| crystal | symmetry | theory | mean separation ⟨d⟩ between zirconium and its 5 closest neighbors [Å] |
|---|---|---|---|
| Sc2HfZrTi4Sb4 | Amm2 | r²SCAN | 2.921 |